DFT results

Hf-Zr-Fe-Ir compound HfZrFeIr (F-43m); DFT-r2SCAN; Hf 5d orbital occupancy per atom 3.0; E_F-referenced center of mass of the occupied Hf 5d partial DOS -2.80 eV; Zr 4d orbital occupancy per atom 3.1; E_F-referenced center of mass of the occupied Zr 4d partial DOS -2.80 eV; Fe 3d orbital occupancy per atom 6.9; E_F-referenced center of mass of the occupied Fe 3d partial DOS -1.64 eV